At the HSE06 ΔSCF on r2SCAN+rVV10 geometries level, a C atom (bonded to 2 H, O and C) of intact adsorbed EtOH on fluorinated wurtzite ZnO(10-10) (F coverage 11.9 nm⁻²) (0.75 nm⁻² coverage) (remark: not checked against measurements; the surface is metastable, as it has a lower form) shows a shift in C 1s binding energy relative to C bonded to 2 H, O and C in gas-phase ethanol of 0.19 eV. According to HSE06 ΔSCF on r2SCAN+rVV10 geometries, a C atom (bonded to 3 H and N; C-N 1.45 Å; one of 6 alike) of intact adsorbed Hf(NMe2)4 on (0001) surface of AlN with three fluorine atoms for every four outermost aluminum atoms (1.00 nm⁻² coverage) (remark: not checked against measurements; the slab has an unscreened polarization field; partly dissociated, with a bond stretched by over 18%; a bond of the surface opens) has a C 1s core-level shift (CLS) vs. C bonded to 3 H and N in gas-phase TDMAH, averaged over 8 such atoms of 0.36 eV. At the r2SCAN ΔSCF on r2SCAN+rVV10 geometries level, a C atom (in C4F6; bonded to F and 2 C, and to Si of the surface; one of 2 alike) of reacted hexafluorobutadiene (turned into C4H4F6N2 (with H4N2 from the slab, on Si)) on Si(100)-(2×1) with every dimer capped by one NH2 and one H, the NH2 groups aligned on one side of the row (0.85 nm⁻² coverage) (remark: not checked against measurements; other products may be lower) shows a C 1s BE shift referenced to C bonded to 2 C and F in gas-phase C4F6 of -3.15 eV, an initial-state part of the C 1s shift (relative to C bonded to 2 C and F in gaseous C4F6) of -0.62 eV and a final-state (screening) part of the C 1s shift (relative to C bonded to 2 C and F in gaseous C4F6) of -2.53 eV. At the PBEsol ΔSCF on r2SCAN+rVV10 geometries level, a C atom (in C12H29N3Ta; bonded to N and 3 C) of the adsorbed product of the step O-H* + Ta(NtBu)(NEt2)3 → O-Ta(NtBu)(NEt2)2* + HNEt2 on hydroxylated (-111) surface of monoclinic ZrO2 with 4.5 bridging OH groups per nm² (0.75 nm⁻² coverage) (remark: not checked against measurements; the product may have lower forms) shows a core-level C 1s binding-energy shift (relative to C bonded to N and 3 C in gaseous Ta(NtBu)(NEt2)3) of -0.56 eV. According to RPBE ΔSCF on r2SCAN+rVV10 geometries, a C atom (bonded to 3 H and C) of intact adsorbed acetic acid on bare Cu(100) (coverage 0.99 per nm²) (remark: not checked against measurements; the hole is probably overscreened in this small cell; a charge-transfer final state, so the main line may lie higher) has a C 1s binding energy shift with respect to C bound to 3 H and another C in gaseous AcOH (adsorbate-free surface's work function added) of -0.85 eV. At the RPBE ΔSCF on r2SCAN+rVV10 geometries level, a C atom (bonded to 3 H and C; one of 8 alike) of intact adsorbed Ti(OiPr)4 on adsorbate-free Ir(111) (0.63 nm⁻² coverage) (remark: not checked against measurements) shows a core-level C 1s binding-energy shift (relative to C bonded to 3 H and C in gaseous Ti(OiPr)4, after adding the adsorbate-free surface's work function) of 0.01 eV. At the HSE06 ΔSCF on r2SCAN+rVV10 geometries level, a C atom (in CHO2; bonded to H and 2 O) of the adsorbed product of the step OH* + HCOOH → O2CH* + H2O on hydroxylated anatase TiO2(001), with 4.7 terminal OH per nm² (coverage 0.78 per nm²) (remark: not checked against measurements; the real surface's full reconstruction is left out; the product may have lower forms; less sure, as electrons probably drifted into a level that the hole pulls down) shows a C 1s CLS (ref. C bonded to H and 2 O in HCOOH gas) of -0.84 eV. At the PBEsol ΔSCF on r2SCAN+rVV10 geometries level, a C atom (in C12H34HfN4; bonded to 3 H and N; C-N 1.45 Å) of reacted Hf(NEtMe)4 (turned into C12H34HfN4 (with H2 from the slab, on O)) on α-cristobalite SiO2(101) surface with 4.9 single silanol groups per nm² (0.61 nm⁻² coverage) (remark: not checked against measurements; other products may be lower) shows a carbon 1s core-electron binding-energy shift relative to C bonded to 3 H and N in gaseous Hf(NEtMe)4, averaged over 4 such atoms of 1.27 eV.